DFT results

Task: estimate the r²SCAN+rVV10 result for CsGeH in P2_1/m.
Answer: hole mass (at 11° from a) 0.75 m_e, hole mass (along b) 0.85 m_e and hole mass (at 11° from the normal to the ab plane) 3.6 m_e

Q: What does r²SCAN give for CaInTaO5 in C2/c?
A: The hole mass (at 11° from the normal to the bc plane) is 2.1 m_e and the hole mass (at 11° from c) is 4.4 m_e.

Q: What does r²SCAN+rVV10 give for Cs2Sc2HfS6 in C2/m?
A: The hole mass (along a) is 0.47 m_e, the hole mass (along b) is 0.49 m_e and the hole mass (normal to the ab plane) is 44 m_e.

Q: What does r²SCAN give for AgTe2F9 in P-1?
A: The hole mass (at 12° from [110]) is 43 m_e.

Q: What does r²SCAN give for U3SrBa2N8 in R3m?
A: The hole mass (in the ab plane) is 2.0 m_e and the hole mass (along c) is 1.8 m_e.

Q: What does r²SCAN+rVV10 give for ZrMgLi2Te4 in P2/m?
A: The hole mass (along b) is 0.21 m_e, the hole mass (along a) is 0.42 m_e and the hole mass (normal to the ab plane) is 2.0 m_e.

Task: estimate the r²SCAN+rVV10 result for C4H4N2 in P2_1/c.
Answer: hole mass (along c) 0.78 m_e, hole mass (normal to the bc plane) 1.9 m_e and hole mass (along b) 5.8 m_e

Q: What does r²SCAN+rVV10 give for NbTl2Br2Cl4 in C2/m?
A: The hole mass (along b) is 2.6 m_e and the hole mass (along a) is 2.8 m_e.

Task: estimate the r²SCAN+rVV10 result for C9H18O5 in P2_1.
Answer: hole mass (along b) 3.7 m_e, hole mass (at 6° from [10−1]) 12 m_e and hole mass (at 31° from the normal to the bc plane) 14 m_e

Q: What does r²SCAN+U give for Li3CoO3 in P-1?
A: The hole mass (at 14° from [111]) is 3.1 m_e, the hole mass (at 12° from [01−1]) is 14 m_e and the hole mass (at 21° from [1−1−1]) is 23 m_e.

Q: What does r²SCAN+U give for calcium chromite in Pmmn?
A: The hole mass (along a) is 4.4 m_e and the hole mass (along c) is 22 m_e.

Q: What does r²SCAN give for Ca7NbSi4O17F in Pc?
A: The hole mass (at 4° from a) is 2.1 m_e and the hole mass (at 4° from the normal to the ab plane) is 27 m_e.

Q: What does r²SCAN give for VAgCeO5 in C2/c?
A: The hole mass (at 7° from c) is 3.5 m_e, the hole mass (along b) is 7.8 m_e and the hole mass (at 7° from the normal to the bc plane) is 7.9 m_e.

Q: What does r²SCAN+rVV10 give for C18H13ClN2O2 in P-1?
A: The hole mass (at 7° from the normal to the ab plane) is 2.2 m_e, the hole mass (at 3° from [1−10]) is 3.7 m_e and the hole mass (at 6° from [110]) is 25 m_e.

Q: What does r²SCAN give for HfSc2MgS6 in R3?
A: The hole mass (in the ab plane) is 1.1 m_e and the hole mass (along c) is 0.48 m_e.

Q: What does r²SCAN give for weberite lead pyroantimonate in Ima2?
A: The hole mass (along b) is 1.5 m_e, the hole mass (along c) is 5.9 m_e and the hole mass (along a) is 9.0 m_e.

Task: estimate the r²SCAN result for RaSr2In6O12 in P-6.
Answer: hole mass (in the ab plane) 5.9 m_e and hole mass (along c) 5.3 m_e

Q: What does r²SCAN+U+rVV10 give for MnBaH2Cl8 in C2/m?
A: The hole mass (along b) is 0.95 m_e and the hole mass (along a) is 7.3 m_e.

Task: estimate the r²SCAN result for Pa2Rb2O5F2 in I4/mmm.
Answer: hole mass (in the ab plane) 0.64 m_e

Q: What does r²SCAN+rVV10 give for C26H38N6S2 in P-1?
A: The hole mass (at 7° from b) is 50 m_e.

Q: What does r²SCAN+rVV10 give for NpPr3K4S8 in R-3m?
A: The hole mass (in the ab plane) is 1.6 m_e and the hole mass (along c) is 36 m_e.

Q: What does r²SCAN+rVV10 give for NpY3Tl3S8 in R-3m?
A: The hole mass (in the ab plane) is 0.71 m_e and the hole mass (along c) is 0.24 m_e.

Q: What does r²SCAN give for SrCu2Se2 in P-3m1?
A: The hole mass (in the ab plane) is 0.50 m_e and the hole mass (along c) is 1.2 m_e.

Q: What does r²SCAN give for Na2LiScF6 in P21/c?
A: The hole mass (at 13° from the normal to the ab plane) is 7.4 m_e, the hole mass (along b) is 18 m_e and the hole mass (at 13° from a) is 26 m_e.